First-principles data

Formula & Space group & Case & Functional & Remark & Result \\
\hline
monoclinic Au2Cu8Ge & #12 & - & MACE-MPA-0 (machine-learned potential) & - & E_form 0.03 eV per atom \\
Co2Cu2Al & R-3m & (10-11) surface, 8.8 Å film & HSE06 hybrid DFT & doubtful & WF 4.10 eV \\